First-principles data

r2SCAN+rVV10 run on 2×1-reconstructed Si(100) with both atoms of each dimer terminated by one H apiece, reaction Si-H* + Mo(MeCp)(CO)2(NO) → Si-Mo(CO)2(NO)* + MeCpH (Mo(MeCp)(CO)2(NO) = dicarbonyl(methylcyclopentadienyl)(nitrosyl)molybdenum), cell footprint 1.18 nm² (remark: this method missed its lab check on barriers) finished: activation barrier (from the adsorbed state) = 2.12 eV, transition-state energy (relative to the separated reactants) = 1.55 eV
rev-vdW-DF2//r2SCAN+rVV10 run on clean Si(001)-2×1, reaction SiH2Cl2(g) → SiHCl2* + H* (dissociative adsorption) at the two atoms of one dimer (bare Ge and bare Ge), 2.36 nm² cell (remark: not checked against measurements) finished: adsorption energy before reaction (negative if bound) = -0.43 eV, reaction energy (from the separated reactants to the product) = -1.44 eV
LAK on r2SCAN geometries run on a-In–Ga–Zn–O with cation ratio In:Ga:Zn = 3:1:2, In atom (bonded to 6 O at 2.05 to 2.35 Å), pristine, quenched model 6 (remark: such values missed their lab check, which had only other elements; a learned potential made the glass) finished: quadrupole coupling C_Q of ¹¹⁵In = -289 MHz
HSE06 on r2SCAN geometries run on glassy InGaZnO4, O atom (bonded to 1 In and 2 Ga at 1.83 to 2.24 Å), pristine, quenched model 8 (remark: such values missed their lab check; a learned potential made the glass) finished: quadrupole coupling C_Q of ¹⁷O = 4.85 MHz